| Crystal | Symmetry | Case | Functional | Remark | Ionisation energy [eV] |
|---|---|---|---|---|---|
| InSbSeTe2 | R3m | free-standing 2D crystal, 1L | revPBE+D3(BJ) | doubtful | 5.34 |
| Hg2CdS3 | P3m1 | (11-20) surface, 8.5 Å thick | AM05 | - | 5.68 |
| 1T-SnSSe | - | free-standing 2D crystal, 3L | r2SCAN+D3(BJ) | doubtful | 6.68 |
| SnSiO4 | C222_1 | (110) surface, 10.5 Å thick | DFT-PBE | - | 8.30 |
| PbMgNa2 | P6_3/mmc | (10-10) surface, 4.5 Å thick | TPSS | - | 2.58 |
| GaAlN2 | Pmn21 | (100) surface, 4.8 Å film | HSE06@PBE | - | 6.33 |
| Cd3Se2Te | P3m1 | (11-20) surface, 9.0 Å thick | DFT (LDA) | - | 5.69 |
| CrBr2Cl | - | free-standing 2D crystal | HSEsol | - | 7.75 |
| lautite (CuAsS) | Pnma | (010) surface, 3.8 Å film | DFT-PBEsol | - | 5.04 |
| ZrHfO4 | Pmmn | (010) surface, 3.6 Å thick | DFT-PBEsol | - | 6.13 |
| rock-salt PbSe | Fm-3m | (110) surface, 8.6 Å film | DFT-PBEsol | - | 4.67 |
| SiGe | Ama2 | (010) surface, 5.5-Å-thick slab passivated with hydrogen | DFT-PBE | - | 5.23 |